| formula | case | theory | remark | result |
|---|---|---|---|---|
| unsupported 8-cation-layer ZrO₂ (001) slab cleaved from the antipolar Pbca phase | indices defined for lattice constants 10.1, 5.3, 5.1 Å, nothing adsorbed | r²SCAN+rVV10 | not checked against measurements | mean d(M–O_2c) at the surface 2.00 angstrom; average Bader charge of 2-fold coordinated surface O -1.26 e; mean d(M–O_3c) at the surface 2.14 angstrom; average Bader charge of 3-fold coordinated surface O -1.33 e; mean d(M–O_4c) at the surface 2.25 angstrom; average Bader charge of 4-fold coordinated surface O -1.36 e |
| polar o-phase (Pca21) Hf₀.₅Zr₀.₅O₂ (011) film with 8 layers of metal ions and vacuum on both sides | polar axis c, Hf and Zr in alternate planes, at -1.5% biaxial strain, with 1 × (OH⁻ added on the positive face and H⁺ added on the negative face) per 36 Å² cell | r²SCAN+rVV10 | not checked against measurements | average bond length d_avg of O coordinated to 2 metal atoms at the surface with positive polarization charge 1.98 angstrom; mean net Bader charge of O coordinated to 2 metal atoms at the positive polar face -1.25 e; average bond length d_avg of O coordinated to 3 metal atoms at the surface with positive polarization charge 2.09 angstrom; mean net Bader charge of O coordinated to 3 metal atoms at the positive polar face -1.29 e; average length of the bond from OH to its 1 coordinating metal ion at the positive polar termination 1.95 angstrom; average Bader charge q_B of OH attached to 1 cation on the positively polarised face -0.65 e |
| polar o-phase (Pca21) HfO₂ (101) film with 8 layers of metal ions and vacuum on both sides | c-axis polarization, per 36 Å² cell: 1 extra OH⁻ on the positive side, 1 extra H⁺ on the negative side | r²SCAN+rVV10 | not checked against measurements | mean bond length of oxygen with 2 cation neighbours on the negatively polarised face 1.97 angstrom; average Bader charge of 2-fold cation-coordinated oxygen at the negatively polarized surface -1.25 e; mean bond length of oxygen with 3 cation neighbours on the negatively polarised face 2.13 angstrom; average Bader charge of 3-fold cation-coordinated oxygen at the negatively polarized surface -1.32 e; average cation–OH bond length for 2-fold coordinated OH on the negative polar surface 2.22 angstrom; average Bader charge of OH coordinated to 2 cations on the negatively polarized surface -0.70 e |